According to HISS, a C dangling bond (backed by three Si) with added Cl near the interface of SiO2 on the polar faces of 4H-SiC (0.9 Å into the 4H-SiC from interface 2, the C face, (000-1), of 4H-SiC against SiO2) (remark: one site in one model; shallow levels aren't counted; a lower structure may be missing) has a stable net charge throughout the forbidden gap of the 4H polytype of SiC of 0.00 e.